{"formula": "YScAlInN4", "sg": "No. 8", "case": "oxygen dopant on a nitrogen site (next to 2 Al, 1 In, 1 Sc and 2 Y), sublattice concentration 1/16", "xc": "DFT (LDA)", "remark": "doubtful: it includes the strain energy of another functional's geometry", "substitutional energy [eV]": -2.22}
{"formula": "YAgAl", "sg": "No. 157", "case": "magnesium dopant on a silver site (next to 6 Al and 3 Y), sublattice concentration 1/9", "xc": "DFT-HSE06", "remark": "doubtful: it includes the strain energy of another functional's geometry", "substitutional energy [eV]": 0.78}
{"formula": "Sr2Pd3AuGa4", "sg": "No. 115", "case": "cadmium dopant on a gallium site (site 1 of 3), sublattice concentration 1/16", "xc": "DFT-PBEsol", "substitutional energy [eV]": 0.55}
{"formula": "InAl2N2As", "sg": "No. 8", "case": "sulfur dopant on a nitrogen site (site 1 of 4), sublattice concentration 1/12", "xc": "r²SCAN+SOC", "remark": "doubtful: it includes the strain energy of another functional's geometry", "substitutional energy [eV]": -0.17}
{"formula": "Al5N3O3", "sg": "No. 25", "case": "sulfur dopant on an oxygen site (2-fold site), sublattice concentration 1/12", "xc": "DFT-r2SCAN", "substitutional energy [eV]": 3.31}
{"formula": "Zr2AgIn", "sg": "No. 123", "case": "cadmium dopant on a silver site, sublattice concentration 1/8", "xc": "r²SCAN+SOC", "remark": "doubtful: it includes the strain energy of another functional's geometry", "substitutional energy [eV]": -0.17}
{"formula": "PtNi2Al3", "sg": "No. 123", "case": "lead dopant on an aluminum site (14-fold site), sublattice concentration 1/12", "xc": "PET-MAD-S 1.6 (machine-learned potential)", "substitutional energy [eV]": 2.93}
{"formula": "GeSb2Te4", "sg": "R3m", "case": "Zn substituting for Sb (site 1 of 2), 1 in 8", "xc": "DFT-HSE06", "remark": "doubtful: it includes the strain energy of another functional's geometry", "substitutional energy [eV]": -0.35}
{"formula": "Ca2IrPd3Ga4", "sg": "C222", "case": "Al substituting for Ga (site 1 of 3), 1 in 12", "xc": "DFT-r2SCAN", "substitutional energy [eV]": -0.18}
{"formula": "Hf2TiGeO8", "sg": "No. 47", "case": "indium dopant on a titanium site, sublattice concentration 1/4", "xc": "DFT-PBEsol", "substitutional energy [eV]": 6.43}
{"formula": "NbMoAlC", "sg": "No. 186", "case": "titanium dopant on a molybdenum site, sublattice concentration 1/8", "xc": "r²SCAN+rVV10", "substitutional energy [eV]": -1.63}
{"formula": "SrCa6Mg2", "sg": "No. 123", "case": "yttrium dopant on a calcium site (site 2 of 3), sublattice concentration 1/24", "xc": "DFT-HSE06", "substitutional energy [eV]": 0.38}
{"formula": "GaP", "sg": "No. 136", "case": "nitrogen dopant on a phosphorus site, sublattice concentration 1/16", "xc": "DFT-HSE06", "remark": "doubtful: it includes the strain energy of another functional's geometry", "substitutional energy [eV]": 0.99}
{"formula": "Mg3Nb6O11", "sg": "No. 164", "case": "lithium dopant on a niobium site, sublattice concentration 1/12", "xc": "DFT-r2SCAN", "substitutional energy [eV]": 1.31}
{"formula": "In2Ga3P2As3", "sg": "Cm", "case": "Zn substituting for In (next to 3 As and 1 P), 1 in 6", "xc": "DFT-HSE06", "remark": "doubtful: it includes the strain energy of another functional's geometry", "substitutional energy [eV]": 0.43}
{"formula": "GeTe2", "sg": "I-4", "case": "Al substituting for Ge, 1 in 10", "xc": "DFT-HSE06", "remark": "doubtful: it includes the strain energy of another functional's geometry", "substitutional energy [eV]": -0.71}